DFT results

- trigonal Lu3TeS2 (P-3m1): r²SCAN mass per unit volume 9.107 g/cm^3, average distance from each atom to its closest neighbor 2.727 Å, a-axis length 3.938 Å, unit-cell parameter c 9.729 Å, Lu-site bond length averaged over the 6 nearest neighbours 2.802 Å
- monoclinic In4As2NP (Cm), +1% uniaxial strain along [001]: r²SCAN a-axis length 15.08 Å, b-axis lattice constant 4.074 Å, unit-cell parameter c 7.137 Å, mass per unit volume 5.605 g/cm^3, average distance from each atom to its closest neighbor 2.395 Å, smallest first-neighbour distance of arsenic 2.562 Å
- rhombohedral GaAl3P3Sb (R3m): r²SCAN volume 22.5 Å^3/atom
- monoclinic Ag2InGaSe2Te2 (C2), +2% biaxial strain in the (001) plane: HSE calculated minimum direct band gap 1.020 eV, energy difference ΔE with respect to the unstrained lattice 5.401 meV atom⁻¹, ⟨σ∥⟩ (tension positive) 1.448 GPa
- monoclinic Li2Tl2STe3 (C2), -0.5% biaxial strain in the (001) plane: SCAN calculated minimum direct band gap 0.859 eV
- rhombohedral HfZr3I8 (R3m): rVV10 minimum optical phonon frequency ω_min at the Γ point (imaginary modes negative) 62.72 1/cm
- MoN2 (P63/mmc), +2.4% uniaxial strain along [11-20], other dimensions held: r2SCAN+rVV10 calculated bandgap 1.14 eV
- monoclinic Sn5Ge4C3 (Cm): HSEsol calculated bandgap 0.00 eV
- tetragonal TaV4 (I4/m): vdW-DF-cx calculated bandgap 0.00 eV
- In5GaAl2O12 (P1), +3% biaxial strain in the (100) plane: HSE calculated minimum direct band gap 3.388 eV
- orthorhombic CaLaCoCu (Amm2), on the lattice of CaLaIrCu: GGA-PBEsol calculated bandgap 0.00 eV
- orthorhombic Ca2SnSe4 (Pbam): r²SCAN me* 0.30 m_0
- rhombohedral In2Al5Sb4As3 (R3m), at 3 GPa: LC-ωPBE+SOC calculated bandgap 5.36 eV
- PtPd (I41/amd): HSE (remark: doubtful: it includes the strain energy of another functional's geometry) enthalpy of formation -0.02 eV/atom
- tetragonal BaAuIn2Ge (I4mm): OFR2 enthalpy of formation -0.58 eV/atom
- cubic IrZn2 (Fm-3m): AM05+SOC volume 16.5 Å^3/atom